Simulation summary

TiVPd8 (P4/m) was studied in MACE-MPA-0 (machine-learned potential), where its bulk modulus equals 165 GPa.
Within N12, InAl2AsPSb (C2) is found to have a bulk modulus of 66 GPa.
Pt2Cl5F3 (Cm) was studied in MACE-MPA-0 (machine-learned potential), where its bulk modulus equals 25 GPa.
BaCaH2O2At2 (Cm) was studied in DFT-PBEsol, where its bulk modulus equals 24 GPa.